DFT results

With r2SCAN+rVV10, we obtain for the reaction [C5H9O2]* + Hf(NMe2)4 → NMe2* + [C5H9O2]Hf(NMe2)3 (Hf(NMe2)4 = tetrakis(dimethylamido)hafnium) at a full inhibitor layer of pivalic acid (bound by tBuCOOH + OH* → C5H9O2* + H2O; 2.8 per nm²) on a-SiO₂ slab with 4.1 surface OH per nm² (in-plane cell area 1.45 nm²) (remark: an unconfirmed saddle; one patch of a glass that a learned potential made; the slab has a lower form) a reacting Hf–O bond distance at the saddle point of 3.92 Å, a reacting N–Si bond distance at the saddle point of 2.64 Å, a reacting Hf–N bond distance at the saddle point of 2.24 Å and a reacting O–Si bond distance at the saddle point of 1.67 Å.
Calculations on NH₂ adsorbed at the bare TiN(111) surface terminated by Ti atoms (molecular adsorption, coverage 1.08 nm⁻²) with rev-vdW-DF2 (remark: the same calculation in r2SCAN+rVV10 missed its lab check) yield an adsorption energy, defined as E(adsorbate/surface) − E(surface) − E(free adsorbate) of -4.51 eV.
With DFT-PBEsol, we obtain for a coherent epitaxial V film on Os(0001) (remark: the same calculation in r2SCAN+rVV10 missed its lab check on wetting) an energy cost per film atom of growing monolayer 1 from strain-free bulk metal (negative when wetting is favoured) of -0.04 eV, an energy change per atom on transferring metal from its unstrained bulk to monolayer 2 of -0.13 eV, an energy change per atom on transferring metal from its unstrained bulk to monolayer 3 of 0.10 eV, a change in surface energy on adding the first monolayer, relative to the bulk metal of -0.09 J/m² and a subsurface burial energy of the first monolayer, per atom (negative if burial is favored) of -0.40 eV.
Calculations on Mo(CO)₄ adsorbed on the Mo/N-terminated (001) surface of β-Mo₂N with RPBE//rev-vdW-DF2 (remark: the same calculation in rev-vdW-DF2 missed its lab check; a bond is so stretched that an adsorbate may be little more than its pieces; a ligand is bound by another atom than usual) yield a formation energy referenced to solid Mo and gas-phase CH₄, H₂O and H₂ of 7.18 eV.
With HSE06 on r2SCAN geometries, we obtain for an O atom (of a hydroxyl; neighbours In at 2.20 Å (which has 6 O), In at 2.22 Å (6 O), In at 2.22 Å (6 O); H at 0.982 Å; 0.98 Å from the defect) at interstitial H (charge +1; as a hydroxyl; nearest metals Zn at 2.4 Å, Zn at 2.4 Å, In at 2.7 Å, In at 2.7 Å and In at 2.7 Å) in low-density amorphous InGaZnO₄ (5.24 g/cm³) (remark: such values missed their lab check; a learned potential made the glass) a ¹⁷O quadrupole coupling constant (C_Q) of -5.72 MHz and an asymmetry η_Q of the quadrupole coupling tensor of 0.43.
Calculations on aqueous [Ce(C5H7O2)(OH)(H2O)5]⁺ (dodecahedral, doublet, ligand bound by 2 carbonyl O; ligand, in any protonation state: acetylacetonate) with B3LYP-D4/C-PCM with no outer waters yield a shortest bond length from Ce to the ligand's carbonyl O of 2.464 Å, a longest bond length from Ce to the ligand's carbonyl O of 2.516 Å, a Ce–OH bond length of 2.235 Å, a r_min(Ce–O_water) of 2.622 Å and a largest Ce–O_w bond distance of 2.662 Å.
With PBEsol on r2SCAN geometries, we obtain for the recoil ejection of SiCl from the surface of (111) face of silicon with one chlorine atom bonded to each outermost atom (SiCl with 3 Si-Si bonds to the surface given a translational kick straight out along the normal, its Si starting 2.06 Å under the highest atom, in a 1.15 nm² cell at 0 K) (remark: the same calculation in r2SCAN missed its lab check on differences between elements' cohesive energies) a single-point removal energy of neutral SiCl with no geometry optimization of 5.94 eV.
Calculations on the etch step CF4(g) → CF3 (on 3 Mo) + F (on 3 Mo) (CF4 breaking its C-F bond) on adsorbate-free Mo(110) (1.12 nm² slab cell) with r2SCAN+rVV10 yield a ZPE correction to E_a (from the adsorbed state) of -0.08 eV, a change in zero-point energy from the separated reactants to the transition state of -0.07 eV, a zero-point correction to the adsorption energy before reaction of 0.01 eV and a ZPE correction to the reaction energy (separated reactants → product) of -0.09 eV.